Simulation summary

formula & space group & case & functional & remark & result & expt. \\
\hline
Ruddlesden-Popper Ba2ZrO4 & I4/mmm & - & MGGAC & - & calculated bandgap 3.8 eV & - \\
N2OZr2 & No. 139 & neutral Zr interstitial, 25 atoms/cell & r2SCAN+D3(BJ)-ATM & doubtful: the moment doesn't fit the electron count, so bands are partly filled on this k-mesh & total spin magnetic moment of the cell 1.39 μ_B; maximum spin magnetic moment on a single atom 0.413 μ_B & - \\
NaP2S6Sc & No. 43 & substitutional Ge on the P site, with 12.5% germanium & GW (G₀W₀@r2SCAN) & - & calculated widest DOS gap near the Fermi level EF 2.957 eV; calculated energy of the lowest unoccupied state relative to the highest occupied state 1.150 eV & - \\
CaF6In & - & (001)-oriented film, slab thickness of about 13 Å & HSE06 & - & calculated bandgap 0.0 eV & - \\
Cu3Au-type InNi3 & - & substitutional Cu on the In site, 1/8 substitution & r2SCAN & - & DOS within ~0.4 eV of EF 0.814 states/eV per atom; near-EF spin polarization -53.16 %; total spin magnetic moment of the cell 8.289 μ_B; maximum spin magnetic moment on a single atom 0.449 μ_B & - \\
CoK2O7V2 & No. 113 & neutral Cu interstitial, 24 atoms/cell & HSE06 & doubtful & calculated widest DOS gap near the Fermi level EF 1.949 eV & - \\
NbO8V3 & No. 6 & - & HSE06 & - & maximum spin magnetic moment on a single atom 1.458 μ_B & - \\
Sr4BiSbO & Cmcm & - & HSE06 & doubtful: it includes the strain energy of another functional's geometry & mixing energy relative to Sr4Bi2O and Sr4Sb2O in the I4/mmm structure 0.305 meV/atom & - \\
LiNbO3-type MgO3Sn & - & (11-20) surface, 7.9 Å thin film & HSE06 & - & ionisation energy 7.8 eV & - \\
Co3FeNi3 & No. 176 & - & PBEsol & - & E_form 0.0 eV per atom & - \\
La2FeIn8 & P4/mmm & K substituting for La, 1 in 8 & HISS & not the ground state; doubtful & total spin magnetic moment of the cell 11.65 μ_B & - \\
GaPt4Si & No. 123 & substitutional Ge on the Ga site, 1/4 substitution & PET-OMAD-S (machine-learned potential) & - & substitutional energy 0.3 eV & - \\
CdMg4O6Zn & No. 6 & - & PBEsol & - & arithmetic mean of the Voigt and Reuss shear moduli 91.06 GPa; Hill Young's modulus EH 229.7 GPa; highest Γ-point phonon frequency of the simulation cell 591.4 1/cm; mixing energy relative to Mg2ZnO3 and Mg2CdO3 in the P2/m structure 1.399 meV/atom; Poisson's ratio (Hill) 0.261; longitudinal acoustic velocity (polycrystalline average) 7.444 km/s & - \\
Al2Ga6P7Sb & No. 1 & - & r2SCANh & - & calculated widest DOS gap near the Fermi level EF 1.579 eV; calculated energy of the lowest unoccupied state relative to the highest occupied state 1.579 eV & - \\
PtSSe & - & Cl substituting for Se in a sheet, 1 in 12 & AM05 & doubtful: a missing or small moment may come from starting with too little spin, or none & calculated energy of the lowest unoccupied state relative to the highest occupied state 0.000 eV & - \\
N2Sc3Sn & No. 194 & neutral Sn interstitial, 36 atoms/cell & PBEsol & - & DOS within ~0.4 eV of EF 0.279 states/eV per atom & - \\
AgC3Ti4 & No. 194 & substitutional Cu on the Ag site, with 16.7% copper & HSE06 & - & DOS within ~0.4 eV of EF 0.317 states/eV per atom & - \\
Mg3SnZn2 & No. 123 & neutral Zn-on-Sn antisite, 54-atom supercell, referenced to the pure elements & optB88-vdW & doubtful: it includes the strain energy of another functional's geometry & defect formation energy 0.2 eV & - \\
Al2O4Zn & No. 63 & - & PBEsol & - & E_form -2.6 eV per atom & Al2O4Zn (cubic, Fd-3m): formation enthalpy = -3.06 eV/atom \\
S7SeTa2W2 & No. 8 & - & rVV10 & - & DOS within ~0.4 eV of EF 0.331 states/eV per atom & - \\
Ti3Cr3Si2 & R32 & - & LDA (VWN) & - & DOS within ~0.4 eV of EF 1.201 states/eV per atom & - \\
LN-type O3TiZn & - & substitutional Sc on the Zn site, 1/8 substitution & LDA & doubtful: it includes the strain energy of another functional's geometry & substitutional energy -4.3 eV & - \\
Ga4NP2Sb & P3m1 & neutral Sb-on-N antisite, 32-atom cell & r2SCAN & doubtful: the result may have an error that comes from the set-up or the analysis & mean outward displacement of first-shell atoms from the defect site 0.483 Å & - \\
Mg3La3PdAu2 & P-62m & - & r2SCAN+SOC & - & DOS within ~0.2 eV of EF 0.800 states/eV per atom & - \\
NiRh4Zn & No. 12 & (100) surface, 13.0 Å thin film & MS-B86bl & - & vacuum work function 4.9 eV & - \\
B2 AlRh & - & substitutional Ge on the Rh site, 1/32 substitution & r2SCAN & - & DOS within ~0.4 eV of EF 0.309 states/eV per atom & - \\
CSi2 & No. 10 & neutral C interstitial, 24 atoms/cell & PBEsol & - & DOS within ~0.4 eV of EF 0.156 states/eV per atom & - \\
Be2Ru & No. 194 & neutral missing Be atom (site 1 of 2), supercell size: 36 atoms, chemical potential limit: Be-rich & HSE06 & doubtful: it includes the strain energy of another functional's geometry & defect formation energy 2.1 eV & - \\
Al2Cu4Nb3Rh4Ti3 & No. 42 & - & PET-OMAD-S (machine-learned potential) & - & shear sound speed (polycrystalline) 2.414 km/s; θD from the mean sound velocity 332.1 K & - \\
Cu3Au-type Ni3Sn & - & substitutional Ag on the Ni site, 1/24 substitution & LDA & doubtful: it includes the strain energy of another functional's geometry & substitutional energy 0.7 eV & - \\
Cl6HfHg3S2 & No. 14 & substitutional Te on the Cl site (site 2 of 3), 1/24 substitution & PBEsol & doubtful: a label or description may not fit the structure that was computed & mean dopant–nearest-neighbour distance 2.716 Å & - \\
Au5Sn4 & No. 87 & (101) surface, 11.3 Å thin film & BEEF-vdW & - & calculated bandgap 0.0 eV & - \\